Computed values

rev-vdW-DF2 predicts that an ordered monolayer of the amine C12H27N (R-NH2 → RNH2*, R = dodecyl) on Al2O3(1-102) (α phase, clean surface) (2.74 molecules/nm², 2 per cell) (remark: this kind of calculation missed its lab check) has a film thickness from the topmost atom of the uncoated substrate to the topmost atom of the monolayer, ignoring hydrogen of 8.7 angstrom.

rev-vdW-DF2 predicts that an ordered monolayer of the carboxylic acid C13H10O2 (R-COOH → RCOO* + H*, R = biphenyl-4-yl, H* on a surface anion) on clean (10-10) facet of GaN (4.06 molecules/nm², 2 per cell) (remark: this kind of calculation missed its lab check) has a film thickness from the topmost atom of the uncoated substrate to the topmost atom of the monolayer, ignoring hydrogen of 10.0 angstrom.

rev-vdW-DF2 gives an ordered monolayer of the alkyne C6H10 (R-C≡CH → RCC* + ½ H2, R = butyl) on (110) face of bare tantalum (5.21 molecules/nm², 2 per cell) (remark: this kind of calculation missed its lab check) a film thickness from the topmost atom of the uncoated substrate to the topmost atom of the monolayer, ignoring hydrogen of 6.4 angstrom.